## a-GeO2, reaction Ge-O + CH3OH → Ge-OCH3 + H-O of one molecule with one Ge-O bond, at one 1.77 Å bond picked for a low product, with the attacked Ge bonded to 4 O, and the leaving O to 2 Ge at an angle of 111° to the bond, in the product
r2SCAN+rVV10 results
remark: a learned potential made the glass; other bonds change too; the attacked bond doesn't fully break
r(Ge_attacked–O_leaving): 1.81 Å
Ge–O distance (attacked atom to the molecule's O): 1.77 Å
d(O_molecule–H_transferred): 2.64 Å
separation between the departing oxygen and the hydrogen being transferred: 0.98 Å